DFT results

Crystal & Symmetry & Case & Method & Density of states within about 0.2 eV of the Fermi level [states/eV per atom] \\
\hline
TiVSi$_{2}$ & Pmmm & cell parameters taken from ZrTiSi$_{2}$ & DFT-LDA & 0.889 \\
SnAu$_{2}$La$_{2}$As & P$\bar{6}$m2 & biaxially strained by -3% in the (0001) plane & DFT (PBEsol) & 0.949 \\